## Ti<sub>3</sub>InGa<sub>2</sub> (P4/mmm)
DFT (LDA) results
V/N: 15.7 Å³ per atom

## GdYIr<sub>3</sub>Ga (R3m), under 12 GPa pressure
DFT-PBEsol results
remark: without LO-TO splitting
highest Γ-point phonon frequency: 317 1/cm

## Ge3Sn2C3 (Fmm2)
DFT (LDA) results
remark: doubtful: it includes the strain energy of another functional's geometry
E<sub>f</sub>: 0.68 eV atom⁻¹

## Sr<sub>3</sub>CaS<sub>3</sub>O (Amm2)
AM05 results
V/N: 24.4 Å³ per atom

## Hg<sub>2</sub>Zn<sub>3</sub>S<sub>2</sub>Te<sub>3</sub> (Imm2), +2% uniaxial strain parallel to [100]
PET-MAD-S 1.6 (machine-learned potential) results
frequency of the lowest Γ-point optical mode (negative values denote imaginary frequencies): 14.09 1/cm

## CSbO3 (R-3m)
MS-B86bl results
remark: doubtful: it includes the strain energy of another functional's geometry
E<sub>f</sub>: -0.98 eV atom⁻¹

## ScPtPd<sub>2</sub> (P4/mmm)
PET-OMat-S (machine-learned potential) results
G<sub>H</sub>: 61.64 GPa
modulus of elasticity (Hill average): 163.6 GPa
C<sub>11</sub>: 206.8 GPa
C<sub>12</sub>: 142.4 GPa
C<sub>13</sub>: 129.5 GPa
C<sub>33</sub>: 203.8 GPa

## Cu2CdSnSe3Te (Cm), -1.5% biaxial strain in the (010) plane, other dimensions held
DFT-PBEsol results
remark: without LO-TO splitting
highest Γ-point phonon frequency: 227 1/cm